Calculated properties

At the DFT-PBEsol level, indium-site lead (10-fold site) in Ag4 In5 in C2/m, #12 (substituted fraction x = 1/15) shows a density of states within about 0.4 eV of the Fermi level of 0.327 states/eV per atom.
According to rMS-RPBEl, Fe substituting for Pd in Sc2Pd2Ag in P4/mbm (1 in 12) (remark: doubtful: it includes the strain energy of another functional's geometry) has a substitution energy of 2.1 eV.